| Compound | System | Method | Remark | Result |
|---|---|---|---|---|
| amorphous InGaZnO4 of low density (5.53 g/cm³) | H atom (neighbours Ga at 1.62 Å (which has 3 O), In at 2.10 Å (4 O); nearest O at 2.60 and 2.69 Å) at an O vacancy holding one H (charge 0; as H on metal; the missing O was bonded to 2 In and 1 Ga; nearest metals In at 1.9 Å, Ga at 2.0 Å, In at 2.2 Å, Zn at 3.9 Å and Zn at 3.9 Å) | LAK on r2SCAN geometries | not checked against measurements; a learned potential made the glass; this form is never the stable one in HSE06 | isotropic hyperfine coupling a$_{iso}$(¹H) 83.9 MHz; ¹H hyperfine interaction along the principal axis of weakest coupling 78.7 MHz; ¹H A-tensor principal value (middle by absolute value) 81.7 MHz; ¹H A-tensor principal value (largest by absolute value) 91.4 MHz |
| α-cristobalite SiO$_{2}$ (101) with silanol number α$_{OH}$ = 4.9 nm⁻² (single silanols) | C atom (in C11H13Hf; bonded to 3 H and Hf) of the adsorbed product of the step O-H* + HfCp2Me2 → O-Hf(C5H5)2Me* + CH4, adsorbate coverage of 0.61 per nm² | PBEsol ΔSCF on r2SCAN+rVV10 geometries | not checked against measurements; the product may have lower forms | core-level C 1s binding-energy shift (relative to C bonded to 3 H and Hf in gaseous HfCp2Me2) 0.38 eV |